- InAlPAs [P3m1], -1% biaxial strain in the (0001) plane: DFT-PBEsol cell parameter a 4.038 Å, c lattice constant 6.730 Å, mass density 4.329 g cm⁻³, average nearest-neighbour interatomic distance 2.427 Å, minimum distance from In to its nearest neighbors 2.510 Å, maximum distance from In to its first-shell neighbors 2.628 Å
- BaSrZr₂O₆ [Amm2], started as Amm2: rigid-ion Morse (force field) (remark: doubtful) bulk elastic modulus 181 GPa
- EuFe₆Sn₄Ge₂ [P6/mmm]: PBE+U net spin moment 0.44 μ_B/atom
- Cd₂HgZn₃Te₆ [P3m1], P3m1 order with 30% unlike pairs: DFT-PBEsol average volume per atom 31.1 Å³ per atom
- GeSSe [P3m1]: PET-MAD-S 1.6+D3(BJ) (machine-learned potential) (remark: without LO-TO splitting) top zone-centre optical mode 364 1/cm
- Mg₂SnGeO₆ [R3], +1% uniaxial strain along [11-20]: revPBE+D3 (remark: doubtful) harmonic mean of the directional hole effective masses 1.950 m₀
- Rb₂PdCl₄ [P4/mmm], +0.8% biaxial strain in the (001) plane: DFT-PBE perpendicular strain ε⊥ along the (001) normal -0.538 %
- SnSi₂CGe₂ [Imm2], +4.5% shear strain between [001] and [100]: rSCAN DOS near EF (about ±0.2 eV) 0.206 states/eV per atom
- PbC [R-3m]: DFT (LDA) calculated bandgap 0.00 eV
- Al7GaAs8 [Pm]: DFT (r2SCAN) (remark: doubtful: it includes the strain energy of another functional's geometry) ΔHf -0.61 eV atom⁻¹
- CaMgNCl [I-4m2]: PET-MAD-S 1.6 (machine-learned potential) ΔHf -1.37 eV atom⁻¹
- ZnP2O6 [Cc], +2% biaxial strain in the (001) plane: HSEsol calculated bandgap 6.71 eV